Simulation summary

| Crystal | Space group | Method | Result |
|---|---|---|---|
| Mg2HfZr3N6 | C2/m, no. 12 | r2SCAN | reflection dip wavelength λ_dip 580 nm; reflectance at the dip minimum 7 % |
| Ag3SbF12 | P-1, no. 2 | r2SCAN shifted to the HSE06 gap | long-wavelength limit of the optical refractive index n∞ 2.26; optical dielectric constant 5.09; refractive index n (λ = 589 nm) 2.11; optical anisotropy Δn in the long-wavelength limit 0.800; birefringence at 589 nm 0.761; direct absorption edge (α = 1 μm⁻¹) 1.80 eV |